Simulation summary

| crystal | symmetry | system | method | remark | result |
|---|---|---|---|---|---|
| CaAgRhH₆ | F4̄3m | substitutional Mn on the Rh site (MnRh), site fraction 1/4 | HSE06 hybrid DFT | - | calculated HOMO-LUMO energy gap ΔE_HL 2.543 eV; M_tot per cell 2 μ_B; highest spin moment of any atom 2.104 μ_B |
| W₂ReS₃Se₃ | Cm | nanosheet, 2-layer stack | r2SCAN+D3(BJ) | - | near-Fermi-level density of states (DOS, window half-width ≈ 0.2 eV) 0.449 states/eV per atom |
| ZrCo3Si2 | P6/mmm | neutral Co-on-Zr antisite, 36-atom cell, from the pure elements | r2SCAN+rVV10 | - | E_form 3.74 eV |
| ZrWO₄ | I4₁/amd | - | PET-OMAD-S (machine-learned potential) | - | elastic stiffness c44 108.9 GPa; VRH Poisson's ratio 0.309; speed of sound (longitudinal, polycrystalline) 7.153 km/s; polycrystalline shear wave velocity 3.762 km/s; elastic Debye temperature θ_D 575.9 K |
| CuBSTe | I212121 | - | PET-OMat-S (machine-learned potential) | - | ω_max(Γ) of the simulation cell 602.3 cm⁻¹ |
| SrMnTeO₆(112̄0) | P312 | film thickness 5.1 Å | r2SCAN meta-GGA | - | CBM depth below vacuum 5.06 eV |
| Sr₃Al₂Sn₄(010) | C2/m | film thickness 4.5 Å | HSE06 hybrid DFT | doubtful: this k-mesh is coarse for a metal | CBM depth below vacuum 3.47 eV |
| Co5Ni4Cu2Ag | Cm | - | DFT (PBEsol) | - | near-Fermi-level density of states (DOS, window half-width ≈ 0.4 eV) 1.057 states/eV per atom; spin polarization ratio near the Fermi energy -64.71 %; highest spin moment of any atom 1.693 μ_B |
| Cd₂Hg₂ZnS₅(100) | I4̄m2 | film thickness 8.1 Å | r2SCAN meta-GGA | - | surface energy per unit area 0.37 J/m^2 |
| ScIn₂Ga₃N₆ | P3m1 | substitutional Pb on the Ga site (PbGa) (site 2 of 3), 16.7% Pb-doped | DSH | doubtful | M_tot per cell 0.500 μ_B; highest spin moment of any atom 0.186 μ_B |
| In₄Al₄N₂As₅P | Cm | - | PET-MAD-S 1.6 (machine-learned potential) | - | speed of sound (longitudinal, polycrystalline) 4.989 km/s; polycrystalline shear wave velocity 2.680 km/s; elastic Debye temperature θ_D 320.3 K |
| B20 NiSi | P213 | - | r2SCAN+SOC | - | near-Fermi-level density of states (DOS, window half-width ≈ 0.4 eV) 0.328 states/eV per atom |
| IrPTe | Pca21 | (010) surface, 12.1 Å film | HSE06 hybrid DFT | - | surface energy per unit area 0.91 J/m^2 |
| 4H(b)-tantalum diselenide | - | - | BEEF-vdW | - | near-Fermi-level density of states (DOS, window half-width ≈ 0.4 eV) 0.553 states/eV per atom |
| ilmenite NiTiO3 | R-3 | Mn substituting for Ti, 12.5% Mn | DFT (PBEsol) | not the ground state | M_tot per cell 19 μ_B; highest spin moment of any atom 2.581 μ_B |
| Y₄Ir₂Pd | C2/m | - | DFT (PBEsol) | - | V/N 22.2 Å³ per atom |